Formula, Case, Theory, Remark, Fermi contact term for ⁶⁹Ga [MHz], Dipolar hyperfine coupling T(⁶⁹Ga) (A∥ = A_iso + 2T) [MHz]
gallium(III) nitride, "magnesium at the gallium position paired with an interstitial fluorine atom, charge -1, spin 1/2, about Cs symmetry, nucleus: Ga with 4 N at 1.89 to 1.96 Å, 1.89 Å from the atom with the most spin", DD-PBE0 on HSE06 geometries, the isotropic part lacks core polarization, -96.1, 3.20